Calculated properties

[DFT (r2SCAN)] GaAs (F-43m), Si on Ga's site at the As core of the Lomer edge dislocation, Burgers vector 1/2⟨110⟩, line along ⟨110⟩, glide plane (001), core structure: 5/7 ring, one defect per 16.0 Å of line (remark: the crystal between the cell's cores is strongly sheared): distance from Si to its nearest atom (in the bulk, charge +1) = 2.40 Å, Löwdin charge of Si (in the bulk, charge +1) = 0.38 e
[DFT (r2SCAN)] monoclinic ZrO2 (P21/c), C on O's site next to C on O's site, charge 0, on the O site with 4 Zr at 2.15 to 2.27 Å and the O site with 3 Zr at 2.05 to 2.16 Å (remark: such values missed their lab check): initial-state O 1s binding-energy shift from the perfect crystal (one atom 3.4 Å from the defect's centre) = -0.04 eV, initial-state O 1s binding-energy shift from the perfect crystal (one atom 3.5 Å from the defect's centre) = 0.12 eV, initial-state O 1s binding-energy shift from the perfect crystal (one atom 4.1 Å from the defect's centre) = 0.16 eV
[r²SCAN on HSE06 geometries] wurtzite ZnO (P63mc), N on O's site next to Na on Zn's site, charge +2, spin 1, about C1 symmetry, nucleus: Zn with 3 O at 1.92 to 1.94 Å and 1 N at 2.10 Å, 2.1 Å from the atom with the most spin (remark: the isotropic part lacks core polarization): isotropic ⁶⁷Zn hyperfine coupling a = 3.63 MHz, axial ⁶⁷Zn hyperfine coupling b (A∥ = a + 2b) = 3.83 MHz
[transition-state theory with Eckart tunneling on PW6B95-D3(BJ)//ωB97X-D3(BJ)] gas-phase ligand exchange between RuOF4 and SiH2I2 to form RuOF3I and SiH2FI (remark: not checked against measurements): log10 of the rate constant in cm³ molecule⁻¹ s⁻¹ (100 °C, high-pressure limit) = -17.5, log10 of the rate constant in cm³ molecule⁻¹ s⁻¹ (200 °C, high-pressure limit) = -17.0, log10 of the rate constant in cm³ molecule⁻¹ s⁻¹ (300 °C, high-pressure limit) = -16.6, log10 of the rate constant in cm³ molecule⁻¹ s⁻¹ (400 °C, high-pressure limit) = -16.3
[PBE0-D3(BJ) on r²SCAN+rVV10 geometries] As2Se3 (amorphous), reaction Se-Se + H2O → Se-OH + H-Se of one molecule with one Se-Se bond, site-averaged over 3 representative bonds (remark: barely checked against measurements; a learned potential made the glass; probably about 0.2 eV too low, to judge by coupled cluster on molecules; many such bonds gave no path): transition-state energy (relative to the free gas and the empty glass) = 1.83 eV, activation barrier (from the molecule's lowest state beside the bond) = 2.22 eV
[DFT (r2SCAN)] amorphous In-Ga-Zn oxide (In:Ga:Zn = 5:1:3), O atom (bonded to 2 In and 2 Zn; 3.25 Å from the defect) at interstitial H (charge -1; as a hydroxyl; nearest metals Ga at 2.3 Å, Zn at 2.4 Å, In at 2.7 Å, Zn at 2.8 Å and In at 2.9 Å) (remark: such values missed their lab check; a learned potential made the glass; it may ionize in a larger cell; metals trap two of the electrons, and in HSE06 such forms are almost never as stable as charge +1; includes a lasting rearrangement of the glass): quadrupole coupling C_Q of ¹⁷O = -2.77 MHz, field-gradient asymmetry η = 0.70
[DFT-PBEsol] Mn diffusion along the Σ5(310)[001] STGB in fcc Ir (remark: the same calculation in r2SCAN missed its lab check): energy of the substitutional Mn above the most stable state of Mn there = 0.00 eV, energy of the Mn interstitial or interstitialcy above the most stable state of Mn there = 0.69 eV
[rev-vdW-DF2] conversion of surface-bound cyclo[C(CH2CH3)CH(O)CHCHCH] to cyclo[C(CHCH3)CH(O)CHCHCH] by O adatoms, with OH* as co-product, on Rh(100) (remark: this method missed its lab check): activation barrier from the separately adsorbed reactants = 0.91 eV
[DFT (r2SCAN)] zinc interstitial in amorphous Ta39Al14N47, inserted into the largest voids, then relaxed, average over sites (remark: this method missed its lab check; a learned potential made the glass; other atoms move most in some hops; the glass settled further at some sites; single hops understate the barrier to diffusion): barrier of the easiest single hop = 1.16 eV, solution energy at the easiest hop's saddle (against bulk Zn) = 2.99 eV
[hybrid DFT (HSE06)] zinc-blende SiGe (F-43m), Co on Si's site, an ordered alloy, charge -1, spin 1, about Cs symmetry, nucleus: Co with 4 Ge at 2.36 to 2.41 Å, part of the defect and with the most spin (remark: not checked against measurements): quadrupole coupling eQVzz/h of ⁵⁹Co = 51.3 MHz, field-gradient asymmetry η = 0.09
[r²SCAN-D4/SMD//B3LYP-D4] aqueous-phase HF attack that cleaves the Hf–O bond of the Hf-silicate model cluster Hf(OH)3-OSi(OH)3, microsolvated by 3 extra waters, 1 mol/L etchant, metal binds the entering ligand first (remark: this method missed its lab check; the metal has fewer neighbors than in many solids, so may react far more easily than its film; the metal may hold too few waters; ωB97M-V's barriers on metals are below measured ones; forms with a further bridge, which can be much lower, were left out): log10 of the Eyring rate per bond in s⁻¹ (25 °C, 1 mol/L of etchant) = 3.3
[LC-ωPBE-D3(BJ)/SMD//B3LYP-D4] aqueous-phase conversion of H3PO4 and ZrF3(OSi(OH)3) to ZrF3(OP(O)(OH)2) and Si(OH)4, undissociated species, c = 1 mol/L, pure H2O as implicit solvent only (remark: checked against only a few measurements): Gibbs energy of reaction at 25 °C = -6.7 kJ/mol
[rev-vdW-DF2//r²SCAN+rVV10] (100) LiF surface, ligand transfer F* + CF3COOH → CF3COO* + HF, which hands CF3COO to a top Li atom (originally bonded to 5 F), 1.18 nm² surface cell (remark: not checked against measurements): adsorption energy before reaction (negative if bound) = -0.61 eV
[r²SCAN+rVV10//rev-vdW-DF2] reaction H2* + I* → HI* + H* on Al/Cu-terminated θ-CuAl2(101) (remark: not checked against measurements): reaction energy (each species adsorbed separately) = 1.26 eV
[BEEF-vdW on rev-vdW-DF2 geometries] Cu(100) (clean surface), ordered monolayer of the alcohol C12H26O (R-OH → RO* + ½ H2, R = dodecyl) (remark: this kind of calculation missed its lab check): packing density with the lowest energy per molecule (out of 3.94, 4.51 and 5.26) = 4.51 molecules/nm²
[rev-vdW-DF2//r²SCAN+rVV10] aniline adsorbed on bare amorphous HfO2, coverage 0.84 per nm², intact (remark: not checked against measurements; one small patch, and a learned potential made the glass): adsorption energy (negative if bound) = -1.85 eV
[r²SCAN+rVV10] vacuum-separated Hf0.5Zr0.5O2 (101) slab containing 6 cation planes and constructed from the tetragonal structure (space group P42/nmc), indexed on a 3.6 × 3.6 × 5.2 Å cell, Hf and Zr in alternate planes, 1×2 cell, bare, doped with 1 Si for Hf per 90 Å² cell, dopants in the outermost cation layer at the face with the lower vacuum level before doping (remark: not checked against measurements): mean effective coordination number of Si = 3.9, mean bond length of Si = 1.643 Å, mean Bader charge of Si = 3.19 e, mean change in the bond vectors far from the dopants = 0.03 Å
[DFT (r2SCAN)] interstitial O in a stack of amorphous HfO2 and amorphous SiO2 between TiN(001) electrodes with 1.7 more O per nm², 10.9 Å from the electrode's outer plane at interface 2 (with the amorphous SiO2) and 0.1 Å from the boundary between the oxides, in the amorphous HfO2, 8.6×10¹³ per cm² (remark: one site in one model; the defect moves or rebonds away from this site): charge state at the electrode's Fermi level = -2 e, number of Bader electrons that the electrode gains from the defect = -0.94, Bader charge of the O atom = -1.52 e, length of the O atom's shortest bond, to Si = 1.660 Å
[harmonic transition-state theory on r²SCAN+rVV10//rev-vdW-DF2] reaction Al(N(CH3)2)Br2* → Al(N(CH3)2)Br* + Br* on Al-terminated D023-ZrAl3(110) (remark: the same calculation in rev-vdW-DF2 missed its lab check on barriers): log10 of the forward rate constant in s⁻¹ (200 °C) = 11.6, log10 of the forward rate constant in s⁻¹ (300 °C) = 11.7, log10 of the forward rate constant in s⁻¹ (400 °C) = 11.9, log10 of the backward rate constant in s⁻¹ (300 °C, per site at unit coverages) = 10.7, log10 of the reaction probability per collision from the gas (300 °C) = 0.0
[PBEsol on HSE06 geometries] cubic yttria (Ia-3, no. 206), defect pair of a Ca-for-Y substitution and a F-for-O substitution (CaY–FO), charge -1, spin 1/2, on the Y site with 6 O at a mean 2.28 Å, about C1 symmetry, nucleus: Ca with 5 O at 2.27 to 2.38 Å and 1 F at 2.30 Å, part of the defect, 4.24 Å from the atom with the most spin (remark: the isotropic part lacks core polarization): isotropic ⁴³Ca hyperfine coupling a = -3.47 MHz, axial ⁴³Ca hyperfine coupling b (A∥ = a + 2b) = -0.08 MHz
[PBE0-D3(BJ)//ωB97X-D3(BJ)] intermediate minimum on the potential energy surface for the gas-phase ligand exchange Co(CH2CHCH2)(CO)3 + Al(CH3)3 → Co(CH3)(CO)3 + Al(CH2CHCH2)(CH3)2, total spin 0, having both the existing and the new bonds (remark: not checked against measurements): enthalpy at 298 K relative to the separated reactants = 46.2 kJ/mol
[DFT (r2SCAN)] amorphous oxide of In and Zn in the atomic ratio 1:1, O atom (bonded to 2 In and 2 Zn; 3.45 Å from the defect) at an O vacancy holding one H (charge +1; as H on metal; the missing O was bonded to 1 In and 3 Zn; nearest metals In at 1.8 Å, Zn at 2.1 Å, Zn at 2.3 Å, Zn at 3.1 Å and Zn at 3.3 Å) (remark: not checked against measurements; a learned potential made the glass; includes a lasting rearrangement of the glass; without the cell's charged background, about 0.2 eV higher per unit of positive charge; with the core hole its sign may differ): initial-state O 1s binding-energy shift (relative to its element's mean in the defect-free film) = 0.33 eV, initial-state O 1s binding-energy shift (relative to the same atom without the defect) = 0.01 eV
[rev-vdW-DF2] Si(100)-(2×1), with one H on each dimer atom, band of the Si-H stretch of SiH bonded to three Si (the lower in wavenumber of 2 such; one mode per cell) at the reacting site after the step Si-H* + Hf(NEt2)4 → Si-Hf(NEt2)3* + HNEt2, 1.2 nm² cell (remark: the product may have lower forms): harmonic wavenumber = 2060 cm-1
[optB88-vdW//rev-vdW-DF2] HI adsorbed on Ru(0001) precovered with 1.9 (Cp) per nm², 1.59 nm² cell (remark: the same calculation in rev-vdW-DF2 missed its lab check on clean surfaces; an adsorbed state may be short-lived; the clean surface's cell may differ in width): change in adsorption energy from the clean surface (positive if weaker) = 0.09 eV
[DFT-PBEsol] diffusion of the pair of substitutional As and a vacancy on Si sites along the coincidence interface of tetragonal WSi2(110) with Ti-terminated TiN(111), 4:9 coincidence cell, rotation angle 0.2°, TiN strained by 1.2% and 0.4% (remark: the same calculation in r2SCAN missed its lab check; an idealized interface): migration barrier (along [-111]) = 2.30 eV, migration barrier (in the plane, perpendicular to [-111]) = 2.30 eV, migration barrier in the easiest direction minus the bulk's = 1.31 eV, migration barrier in the easiest direction minus the bulk's, plus the segregation energy = 0.40 eV
[DFT (r2SCAN)] amorphous oxide of Ga and Zn in the atomic ratio 5:1, H atom (neighbours Ga at 1.55 Å (which has 3 O), Ga at 2.13 Å (4 O); nearest O at 2.48 and 2.81 Å) at an O vacancy holding one H (charge +1; as H on metal; the missing O was bonded to 3 Ga; nearest metals Ga at 1.8 Å, Ga at 2.3 Å, Ga at 3.1 Å, Zn at 3.1 Å and Ga at 3.5 Å) (remark: such values missed their lab check, which had only other elements; a learned potential made the glass): quadrupole coupling C_Q of ²H = 0.078 MHz, field-gradient asymmetry η = 0.21
[harmonic transition-state theory on optB88-vdW//rev-vdW-DF2] elementary step CH3CH2OH* → CH2CH2OH* + H* on Mo(110) precovered with 2.3 cyclopentadienyl groups per nm², surface cell area 1.75 nm² (remark: the same calculation in rev-vdW-DF2 missed its lab check on clean surfaces' barriers; any barrier to entering the layer is left out): log10 of the reaction probability per collision from the gas (300 °C, if the layer doesn't block it) = -3.9
[DFT (r2SCAN)] Ga vacancy (V_Ga) near the heterojunction of pseudomorphic Al0.25Ga0.75N with GaN(0001), 1.6 Å from interface 1 toward the Al0.25Ga0.75N interior, Ga-face ((0001)) GaN abutting Al0.25Ga0.75N, 4 N neighbour shell (remark: one site in one model; the defect moves or rebonds away from this site; a broken-symmetry spin state; the same calculation in HSE06 missed its lab check): effective correlation energy U (charge +2) = -0.49 eV, effective correlation energy U (charge +1) = 0.11 eV
[r²SCAN on r²SCAN+rVV10 geometries] R3m γ-InSe with 2% Si_In (Si concentration 3.4×10²⁰ cm⁻³), bulk layered host, neutral dopants in periodic supercell geometry at the site neighboring 3 Se and 1 In (bottom half of the layer in z), lattice held at undoped r2SCAN+rVV10 values, site sym. 3m, w/o SOC (remark: not checked against measurements; another form is close in energy, and other methods may prefer it): Fermi level above the conduction band edge (undoped host with as many electrons in rigid bands) = 0.726 eV, density of states at the Fermi level (undoped host with as many electrons in rigid bands) = 3.5e+21 per eV per cm³
[DFT (r2SCAN)] IrSi (Pnma), Ag on Si's site (remark: not checked against measurements): solution energy (against bulk Ag and bulk Si) = 3.61 eV
[DFT (r2SCAN)] hafnon (hafnium orthosilicate), defect pair of a Si-on-Hf antisite and a Si-on-Hf antisite (SiHf–SiHf), charge +3, C1 symmetry, atom: one of the defect's two Si, with 4 O as neighbours (remark: further local modes may be missing): on-site force constant (stiffest axis, with all other atoms held) = 66.9 eV/Å², on-site force constant (middle axis, with all other atoms held) = 40.0 eV/Å², on-site force constant (softest axis, with all other atoms held) = 26.1 eV/Å²
[r²SCAN ΔSCF on r²SCAN+rVV10 geometries] adsorbate-free Co (0001) facet, surface Co atom (bonded to 9 Co, and to C of the adsorbate; 0.1 Å above the adsorbate-free surface's top heavy atom; one of 3 alike) beside reacted COS (split into CO (on Co) and S (on Co)), coverage 1.19 × 10¹⁴ cm⁻² (remark: its lab check passed, but had no case like this; its calibration, in a metal, may not carry over; other products may be lower; about the mean of a spin-split line): core-level Co 2p3/2 binding energy (from the Fermi level, calibrated to one measured line) = 778.33 eV